ωB97M-V//r²SCAN+rVV10 run on CoCp2 adsorbed on bare GaN(10-10), molecularly adsorbed at 1.01 per nm² (remark: not checked against measurements; partly dissociated, with a bond stretched by over 18%) finished: adsorption energy (negative if bound) = -1.52 eV
r2SCAN run on pristine monoclinic WO3(001), recoil ejection of O from the surface, oxygen at the very top of the slab, attached through 1 O–W bond, recoiling perpendicularly outward, 0 K, 1.08 nm² cell (remark: not checked against measurements) finished: frozen-atom removal energy (to take neutral O far away with every atom frozen) = 7.83 eV
HSE06 ΔSCF on r²SCAN geometries run on HfZrO4 (Pc), magnesium-silicon pair (Mg_{Hf}–Si_{Hf}), polar orthorhombic phase, Hf and Zr in alternate (001) planes, charge -2, atom: O with 1 Si at 1.69 Å, 2 Zr at 2.15 to 2.33 Å and 1 Mg at 2.19 Å, 1.7 Å from the defect (remark: such values missed their lab check) finished: core-level O 1s binding-energy shift (relative to the same site in the perfect crystal) = 1.08 eV, core-level O 1s binding-energy shift (relative to the mean over O's sites in the perfect crystal) = 0.84 eV
optB86b-vdW run on a bilayer of GaSe-type Ga2SeTe (Se-Ga-Ga-Te from the bottom) on ZrSe2 in AbC CbbC stacking, sites lettered from the bottom, anions in capitals, strained to a common lattice (remark: not checked against measurements; rough, as the gap is nearly or fully closed; sensitive to the choice of valence shells) finished: energy relative to AbC AccA stacking = 79.72 meV per unit cell, interlayer spacing between the facing atomic planes = 3.708 Å
HSE06 run on interstitial Zn near the interface of amorphous Al2O3 on amorphous InGa3Zn2O8, 0.7 Å into the amorphous InGa3Zn2O8 from interface 2, bonded to 4 O at charge +2, Fermi level at the VBM of amorphous InGa3Zn2O8, against hcp Zn (remark: one site in one model; includes a wider rearrangement of the stack; a hybrid's energy for a metal is a doubtful reference; not checked against measurements) finished: formation energy (charge +2) = -5.02 eV
r2SCAN run on one Ge interstitial in hydrogenated amorphous silicon carbide, a-SiC:H, at 42% H, q = +2, EF = Eg/2 above the VBM, average of the lowest-energy sites of all cells (remark: not checked against measurements; the glass is a bond-switching model; charge or spin leaves the guest in some cells) finished: solution energy (against bulk Ge) = 4.22 eV, solution energy (against a free Ge atom) = 0.34 eV
rev-vdW-DF2 run on AlCl3F* on Al-terminated D0₂₃ (tI16) ZrAl3(110) (remark: some starts fell apart, so it may be short-lived) finished: net Bader charge on the adsorbate = -2.03 e, work function change on adsorption (one adsorbate per 1.47 nm²) = 0.42 eV, highest harmonic wavenumber of the adsorbate = 415 cm-1
DD-r²SCAN run on c-Si, zinc-cobalt pair (Zn_{Si}–Co_{i}), lowest formation energy configuration for each q (remark: the spin is unsure) finished: transition level above valence band (0/-1) = 0.37 eV, pressure coefficient of the transition level's height above the valence band (0/-1) = -4 meV/GPa, pressure coefficient of the transition level's depth below the conduction band (0/-1) = -13 meV/GPa
r²SCAN+rVV10 run on amorphous phase of ZrO2, reaction Zr-O + CH3OH → Zr-OCH3 + H-O of one molecule with one Zr-O bond, lowest identified by screening such bonds (remark: this method missed its lab check on reaction energies; a learned potential made the glass; the search is unsure in glasses with a metal; the attacked bond doesn't fully break) finished: reaction energy (from the free gas and the empty glass, negative if favourable) = -0.40 eV
PBEsol run on (101)-oriented alpha-cristobalite SiO2 with 4.9 Q3 Si-OH surface sites per nm², band of the antisymmetric Si-O stretch of O bonded to two Si (one mode per cell) at the reacting site after the step O-H* + SiMe3(OMe) → O-SiMe2(OMe)* + CH4, 1.6 nm² supercell (remark: the product may have lower forms) finished: mean length of the stretching bonds = 1.618 Å
DD-PBE0 on HSE06 geometries run on Ge-I, substitutional cadmium, at the measured lattice, charge -1, spin 1/2, about Cs symmetry, nucleus: Cd with 4 Ge at 2.51 to 2.58 Å, part of the defect, 2.58 Å from the atom with the most spin (remark: probably depends on the cell's size; sensitive to the k-mesh) finished: net spin on the atom (in its Voronoi cell) = 0.067 electrons
HSE06 ΔSCF on r²SCAN+rVV10 geometries run on hydroxylated monoclinic HfO2(-111), with 2.3 terminal OH and 2.3 bridging OH per nm², Cl atom (in CH3Cl2Si; bonded to Si; accepting an H bond from O) of reacted SiMeCl3 (split into CH3Cl2Si (on Hf and O) and Cl (on Hf)), coverage 0.76 per nm² (remark: not checked against measurements; other products may be lower) finished: core-level Cl 2p3/2 binding-energy shift (relative to Cl bonded to Si in gaseous SiMeCl3) = -1.09 eV
HSE06 run on a Si vacancy near the interface of SiO2 on 4H-SiC(1-100), 0.2 Å into the 4H-SiC from interface 2, at a site bonded to 3 C + 1 O (remark: one site in one model; one charge is only metastable; this method missed its lab check) finished: transition level above valence band of amorphous SiO2 (-3/-4) = 6.20 eV, transition level below conduction band of amorphous SiO2 (-3/-4) = 1.27 eV
r2SCAN run on cubic GaP, platinum-on-gallium substitution, charge -3, atom: P with 1 Pt at 2.30 Å and 3 Ga at 2.30 to 2.31 Å, 2.3 Å from the defect finished: Bader charge of P (ground state) = -0.54 e, change in the Bader charge of P (from the perfect crystal) = 0.26 e
PBEsol + Kubo-Greenwood run on amorphous Ru36Al54C10, melt-quenched, atoms at rest (remark: the same calculation in r2SCAN missed its lab check on glasses; the true value may be far higher, owing to localization; some light atoms bonded to each other; not fully relaxed; a learned potential made the glass) finished: residual resistivity = 376 μΩ cm
r2SCAN run on Ta3N5 (Cmcm), Rh on Ta's site, on the 8f site with 6 N neighbours at a mean 2.09 Å (remark: the spin is unsure) finished: unpaired electrons (charge +6) = 0.0, unpaired electrons (charge +5) = 1, unpaired electrons (charge +3) = 1, unpaired electrons (charge +2) = 0.0, unpaired electrons (charge 0) = 0.0, unpaired electrons (charge -1) = 1
r2SCAN run on amorphous oxide of In and Zn in the atomic ratio 1:3, Zn atom (bonded to 5 O; 2.50 Å from the defect) at interstitial H (charge -1; as a hydroxyl; nearest metals Zn at 2.3 Å, Zn at 2.5 Å, Zn at 2.7 Å, In at 2.7 Å and In at 2.7 Å) (remark: such values missed their lab check; a learned potential made the glass; it may ionize in a larger cell; metals trap two of the electrons, and in HSE06 such forms are almost never as stable as charge +1) finished: quadrupole coupling C_Q of ⁶⁷Zn = -29.2 MHz, field-gradient asymmetry η = 0.44
r2SCAN run on InGaZnO4 in a low-density amorphous state at 4.75 g/cm³, O atom (of those within 4 Å) whose 1s level changes most at an O vacancy (charge +2) (remark: such values missed their lab check; a learned potential made the glass; some sites aren't minima in HSE06; some sites include a lasting rearrangement of the glass) finished: size of the quadrupole coupling C_Q of ¹⁷O (mean over 36 sites) = 4.47 MHz, size of the quadrupole coupling C_Q of ¹⁷O (lowest of 36 sites) = 1.59 MHz, size of the quadrupole coupling C_Q of ¹⁷O (highest of 36 sites) = 6.73 MHz, scatter (1σ) of the size of the quadrupole coupling C_Q of ¹⁷O (over 36 sites) = 1.56 MHz, size of the quadrupole coupling C_Q of ¹⁷O (mean over the 5 sites where it's bonded to 2 In and 1 Ga) = 5.30 MHz
HSE06 run on C (Fd-3m), substitutional sodium, charge -1, spin 1, about C2v symmetry, nucleus: C with 4 C at 1.54 to 1.56 Å, 2.56 Å from the atom with the most spin, mean of 2 alike finished: principal ¹³C hyperfine value (smallest in size) = 5.45 MHz, principal ¹³C hyperfine value (middle in size) = 7.12 MHz, principal ¹³C hyperfine value (largest in size) = 7.62 MHz, core-polarization part of the isotropic ¹³C hyperfine coupling = -1.11 MHz
HSE06 on r²SCAN geometries run on amorphous Ga-Zn oxide (Ga:Zn = 5:1), O atom (bonded to 3 Ga; to 2 Ga and 1 Zn without the defect; 2.59 Å from the defect) at interstitial H (charge -1; as H on metal; nearest metals Ga at 1.6 Å, Zn at 2.0 Å, Ga at 3.1 Å, Zn at 3.1 Å and Zn at 3.2 Å) (remark: such values missed their lab check; a learned potential made the glass; usually not the lowest form at this charge; includes a lasting rearrangement of the glass) finished: quadrupole coupling C_Q of ¹⁷O = 3.99 MHz
r²SCAN-D4/SMD//B3LYP-D4 run on the aqueous cleavage of the Ge-Si bond of GeH3-SiH3 (a cluster model of SiGe) by F⁻ with NH4⁺, 3 further explicit waters, etchant at 1 mol/L, its parts already together, direct path with no adduct (remark: this method missed its lab check; rough, as its top isn't a saddle; ωB97M-V's barriers for Ge and SiGe are far above those from measured etch rates) finished: Gibbs energy barrier at 25 °C (largest rise from the reactants or any minimum reached first) = 170.0 kJ/mol, log10 of the Eyring rate per bond in s⁻¹ (25 °C, 1 mol/L of preassociated etchant) = -17.0
HSE06 run on tetragonal (P42/nmc) ZrO2 co-doped with 3.12 at.% Si and 3.12 at.% Ce (cation basis), zero stress, one Zr30SiCeO64 special quasirandom structure (SQS) (remark: not checked against measurements) finished: shortest edge of the pseudocubic cell = 5.077 Å, middle edge of the pseudocubic cell = 5.079 Å, longest edge of the pseudocubic cell = 5.203 Å
harmonic transition-state theory on RPBE//rev-vdW-DF2 run on Al–N(CH3)2 bond cleavage in Al(N(CH3)2)(Cp)*, giving Al(Cp)* and N(CH3)2*, on Al-terminated Ni2Al3(10-11) finished: log10 of the forward rate constant in s⁻¹ (200 °C) = 11.4, log10 of the forward rate constant in s⁻¹ (300 °C) = 12.0, log10 of the forward rate constant in s⁻¹ (400 °C) = 12.4, log10 of the backward rate constant in s⁻¹ (300 °C, per site at unit coverages) = 4.5
HSE06 run on MgO (Fm-3m), Sc on Mg's site next to Ti on Mg's site, in its lowest form at each charge (remark: not checked against measurements) finished: transition level above valence band (+1/0) = 5.67 eV, pressure coefficient of the transition level's height above the valence band (+1/0) = 7 meV/GPa, pressure coefficient of the transition level's depth below the conduction band (+1/0) = 58 meV/GPa